Computed values

We ran r²SCAN on VWS₄ (vanadium tungsten sulfide) (P2₁/c) (at 5 GPa) and found that its net magnetic moment is 0.53 μB/atom.
When Ca₆V₃FeO₁₂ (calcium vanadium iron oxide) (R32) is calculated with r²SCAN, the net magnetic moment is 0.41 μB/atom.
In experiments on Co (fcc, Fm-3m) at ambient pressure, the saturation moment per atom is 1.7 μB (bulk phase value). When β-cobalt (at 20 GPa) is calculated with r²SCAN (remark: doubtful), the net magnetic moment is 1.78 μB/atom.
We ran PBE+U on Mn₉Ag₂CuO₁₆ (manganese silver copper oxide) (C222) and found that its net magnetic moment is 1.21 μB/atom.
When MnTe (P63/mmc) (at 2 GPa) is calculated with GGA-PBE, the net magnetic moment is 0.00 μB/atom.
We ran GGA-PBE on Y₃NiSi₂ (yttrium nickel silicide) (Pnma) and found that its net magnetic moment is 0.00 μB/atom.
When Hf₂N₄RuSi (Pmmm) is calculated with GGA-PBE, the net magnetic moment is 0.09 μB/atom.
When RuNbO₄ (ruthenium niobium oxide) (Cmmm) (at 15 GPa) is calculated with LAK, the net magnetic moment is 0.17 μB/atom.